DFT results

r2SCAN run on Ir4BaSi4 (I4/m), Al on the Si site, 1 out of 12 finished: ΔE_sub = 0.06 eV
PBEsol run on elemental manganese (I-43m), substitutional Cu (site 1 of 4), 1 out of 29 (remark: doubtful) finished: density of electronic states g(E) within roughly 0.4 eV on either side of the Fermi level = 1.183 states/eV per atom, net magnetic moment of the simulation cell (spin only) = 5.653 μB, maximum site-projected spin moment = 1.947 μB
HSE03 run on ordered Hg0.2Zn0.8Te(1 0 0) surface (Imm2), 6.5 Å thick film (remark: doubtful: it includes the strain energy of another functional's geometry) finished: surface energy γ = 0.25 J/m²
HISS run on Ru2MnTa3 (P4/mmm) finished: calculated band gap Eg = 0.00 eV
PBEsol run on Ca2MgPd2 (Immm), (100) surface, 10.8 Å film finished: surface energy γ = 1.01 J/m²
r2SCAN run on Al6RhGe2(10-10) surface (P-62m), 11.6 Å thick film finished: density of electronic states g(E) within roughly 0.2 eV on either side of the Fermi level = 0.285 states/eV per atom
SOGGA run on Pt6HfSc (P4/mmm) finished: density of electronic states g(E) within roughly 0.4 eV on either side of the Fermi level = 0.453 states/eV per atom
HSE12s run on D019 WCo3 (P63/mmc), Y substituting for W, 1 in 6 (remark: doubtful: the cell isn't fully relaxed) finished: density of electronic states g(E) within roughly 0.4 eV on either side of the Fermi level = 0.368 states/eV per atom, spin polarisation in the vicinity of the Fermi level = 16.57 %, net magnetic moment of the simulation cell (spin only) = 38.93 μB, maximum site-projected spin moment = 2.552 μB
HSE06 run on ZnLaSi (P63/mmc), In on the Si site, 1 out of 12 finished: density of electronic states g(E) within roughly 0.4 eV on either side of the Fermi level = 0.500 states/eV per atom
r2SCAN+SOC run on Ru5Zr4Y(1 1 0) surface (P4/mmm), 4.6 Å thick film finished: calculated band gap Eg = 0.00 eV
PBEsol run on Ti3GeN2 (P63/mmc), C substituting for N, 1 in 16 finished: density of electronic states g(E) within roughly 0.4 eV on either side of the Fermi level = 0.455 states/eV per atom
BEEF-vdW run on TaMo3Se8 (Pm), Bi substituting for Mo (site 3 of 3), 1 in 6 (remark: doubtful: it includes the strain energy of another functional's geometry) finished: ΔE_sub = 3.61 eV